r²SCAN + spin-orbit coupling predicts that valence-band holes in AgGa(SeO$_{4}$)$_{2}$ [C2/m] (remark: The holes are so heavy that they may hop rather than move in bands, which the calculation assumes) has a thermoelectric power at 300 K and a carrier density of 1e+18 cm⁻³ of 771 μV/K, a thermoelectric power at 300 K and a carrier density of 1e+19 cm⁻³ of 572 μV/K, a thermoelectric power at 300 K and a carrier density of 1e+20 cm⁻³ of 374 μV/K and a thermoelectric power at 300 K and a carrier density of 1e+21 cm⁻³ of 172 μV/K. HSE06 + spin-orbit coupling predicts that electrons in LaF3 [P63/mmc] (remark: The electrons are so heavy that they may hop rather than move in bands, which the calculation assumes) has a thermoelectric power at 300 K and a carrier density of 1e+18 cm⁻³ of -757 μV/K, a thermoelectric power at 300 K and a carrier density of 1e+19 cm⁻³ of -559 μV/K, a thermoelectric power at 300 K and a carrier density of 1e+20 cm⁻³ of -362 μV/K and a thermoelectric power at 300 K and a carrier density of 1e+21 cm⁻³ of -173 μV/K. r²SCAN + spin-orbit coupling gives electron carriers in vysotskite (palladium sulfide) [P4$_{2}$/m] (remark: The undoped crystal's own electrons and holes change the coefficient by 10 μV/K or more up to 10¹⁸ per cm³ at 300 K, up to 10¹⁹ at 600 K and up to 10²⁰ at 900 K, and the second set's often at heavier doping and lower temperature too. Those values hang on the gap, and on giving electrons and holes the same relaxation time. r2SCAN usually makes a gap too narrow. HSE06 gives these bands a gap of 0.87 eV) a thermoelectric power at 300 K and a carrier density of 1e+18 cm⁻³ of -208 μV/K, a thermoelectric power at 300 K and a carrier density of 1e+19 cm⁻³ of -191 μV/K and a thermoelectric power at 300 K and a carrier density of 1e+20 cm⁻³ of -62 μV/K. r²SCAN + spin-orbit coupling predicts that electron carriers in Ag$_{3}$VSeS$_{3}$ [R3m] (remark: The undoped crystal's own electrons and holes change the coefficient by 10 μV/K or more up to 10¹⁸ per cm³ at 600 K and up to 10²⁰ at 900 K, and the second set's often at heavier doping and lower temperature too. Those values, of which some even have their sign reversed, hang on the gap, and on giving electrons and holes the same relaxation time. r2SCAN usually makes a gap too narrow. HSE06 gives these bands a gap of 1.67 eV; The electrons are so heavy that they may hop rather than move in bands, which the calculation assumes) has a thermoelectric power at 300 K and a carrier density of 1e+18 cm⁻³ of -830 μV/K, a thermoelectric power at 300 K and a carrier density of 1e+19 cm⁻³ of -632 μV/K, a thermoelectric power at 300 K and a carrier density of 1e+20 cm⁻³ of -434 μV/K and a thermoelectric power at 300 K and a carrier density of 1e+21 cm⁻³ of -237 μV/K. r²SCAN + spin-orbit coupling gives holes in CaSnO3 [Pnma] a thermoelectric power at 300 K and a carrier density of 1e+18 cm⁻³ of 723 μV/K, a thermoelectric power at 300 K and a carrier density of 1e+19 cm⁻³ of 525 μV/K, a thermoelectric power at 300 K and a carrier density of 1e+20 cm⁻³ of 329 μV/K and a thermoelectric power at 300 K and a carrier density of 1e+21 cm⁻³ of 147 μV/K. HSE06 + spin-orbit coupling predicts that valence-band holes in Ca$_{2}$In$_{2}$S$_{5}$ [P$\bar{3}$m1] has a thermoelectric power at 300 K and a carrier density of 1e+18 cm⁻³ of 527 μV/K, a thermoelectric power at 300 K and a carrier density of 1e+19 cm⁻³ of 331 μV/K, a thermoelectric power at 300 K and a carrier density of 1e+20 cm⁻³ of 161 μV/K and a thermoelectric power at 300 K and a carrier density of 1e+21 cm⁻³ of 33 μV/K. HSE06 + spin-orbit coupling gives valence-band holes in CdP$_{2}$ (cadmium diphosphide) [I4$_{1}$22] a thermoelectric power at 300 K and a carrier density of 1e+18 cm⁻³ of 484 μV/K, a thermoelectric power at 300 K and a carrier density of 1e+19 cm⁻³ of 289 μV/K, a thermoelectric power at 300 K and a carrier density of 1e+20 cm⁻³ of 120 μV/K and a thermoelectric power at 300 K and a carrier density of 1e+21 cm⁻³ of 28 μV/K. r²SCAN + spin-orbit coupling gives electron carriers in YbMg$_{2}$Sb$_{2}$ [P$\bar{3}$m1] (remark: The undoped crystal's own electrons and holes change the coefficient by 10 μV/K or more up to 10²⁰ per cm³ at 300 K, up to 10²⁰ at 600 K and up to 10²¹ at 900 K, and the second set's often at heavier doping and lower temperature too. Those values hang on the overlap, and on giving electrons and holes the same relaxation time. r2SCAN can close a real gap. HSE06 gives these bands a gap of 0.65 eV) a thermoelectric power at 300 K and a carrier density of 1e+18 cm⁻³ of -62 μV/K, a thermoelectric power at 300 K and a carrier density of 1e+19 cm⁻³ of -62 μV/K, a thermoelectric power at 300 K and a carrier density of 1e+20 cm⁻³ of -60 μV/K and a thermoelectric power at 300 K and a carrier density of 1e+21 cm⁻³ of -34 μV/K. HSE06 + spin-orbit coupling gives electrons in CaGaB3O7 [Cmme] a thermoelectric power at 300 K and a carrier density of 1e+18 cm⁻³ of -425 μV/K, a thermoelectric power at 300 K and a carrier density of 1e+19 cm⁻³ of -233 μV/K and a thermoelectric power at 300 K and a carrier density of 1e+20 cm⁻³ of -80 μV/K. HSE06 + spin-orbit coupling predicts that valence-band holes in Sr$_{2}$As$_{6}$O$_{11}$ [P1] has a thermoelectric power at 300 K and a carrier density of 1e+18 cm⁻³ of 613 μV/K, a thermoelectric power at 300 K and a carrier density of 1e+19 cm⁻³ of 416 μV/K, a thermoelectric power at 300 K and a carrier density of 1e+20 cm⁻³ of 225 μV/K and a thermoelectric power at 300 K and a carrier density of 1e+21 cm⁻³ of 69 μV/K. HSE06 + spin-orbit coupling predicts that valence-band holes in PtIn$_{8}$O$_{8}$ [Fm$\bar{3}$m] has a thermoelectric power at 300 K and a carrier density of 1e+18 cm⁻³ of 764 μV/K, a thermoelectric power at 300 K and a carrier density of 1e+19 cm⁻³ of 566 μV/K, a thermoelectric power at 300 K and a carrier density of 1e+20 cm⁻³ of 368 μV/K and a thermoelectric power at 300 K and a carrier density of 1e+21 cm⁻³ of 171 μV/K. r²SCAN + spin-orbit coupling predicts that electrons in hexagonal-diamond Ge [P63/mmc] (remark: The undoped crystal's own electrons and holes change the coefficient by 10 μV/K or more up to 10¹⁸ per cm³ at 300 K, up to 10¹⁹ at 600 K and up to 10¹⁹ at 900 K, and the second set's often at heavier doping and lower temperature too. Those values hang on the gap, and on giving electrons and holes the same relaxation time. r2SCAN can close a real gap. HSE06 gives these bands a gap of 0.29 eV) has a thermoelectric power at 300 K and a carrier density of 1e+18 cm⁻³ of -114 μV/K, a thermoelectric power at 300 K and a carrier density of 1e+19 cm⁻³ of -106 μV/K, a thermoelectric power at 300 K and a carrier density of 1e+20 cm⁻³ of -94 μV/K and a thermoelectric power at 300 K and a carrier density of 1e+21 cm⁻³ of -37 μV/K.